Computed values

Within r2SCAN on r2SCAN+rVV10 geometries, the reaction Ge-O + NH3 → Ge-NH2 + H-O of one molecule with one Ge-O bond in glassy GeO2 (at one 1.77 Å bond picked for a low transition state, with the attacked Ge bonded to 4 O, and the leaving O to 2 Ge at an angle of 114° to the bond) (remark: barely checked against measurements; a learned potential made the glass; probably about 0.2 eV too low, to judge by coupled cluster on molecules) is found to have an E_TS (vs. free gas + empty glass) of 0.14 eV and a ΔE‡ relative to the molecule's lowest minimum beside the bond of 0.62 eV.

A C atom (in C6H17HfN2S; bonded to 3 H and C; one of 2 alike) of the adsorbed product of the step O-Hf(NEtMe)3* + H2S → O-Hf(NEtMe)2(SH)* + HNEtMe (earlier: Hf(NEtMe)4 binds at O-H and loses NEtMe as HNEtMe) on α-cristobalite SiO2(101) slab with single (Q3) silanols at a coverage of 4.9 nm⁻² (coverage 0.61 per nm²) was studied in HSE06 ΔSCF on r2SCAN+rVV10 geometries (remark: not checked against measurements; the product may have lower forms), where its ΔBE(C 1s) vs. C bonded to 3 H and 1 C in Hf(NEtMe)4(g) equals -0.42 eV.

An O atom (bonded to 1 In and 2 Ga at 1.83 to 2.09 Å) in In-Ga-O in the amorphous phase (In:Ga at. ratio 3:1) (defect-free, quenched sample 7) was studied in HSE06 on r2SCAN geometries (remark: such values missed their lab check; a learned potential made the glass), where its ¹⁷O quadrupolar coupling constant C_Q equals 5.28 MHz.

Within r2SCAN meta-GGA, polar o-ZrO2 co-doped on the cation sublattice with Ca (3.12%) and W (3.12%) (stress-free, one quasi-random Zr30CaWO64 cell, lowest unconstrained path found for polarization reversal in 32 formula units) (remark: not checked against measurements) is found to have a polarization switching barrier of 16.6 meV per formula unit.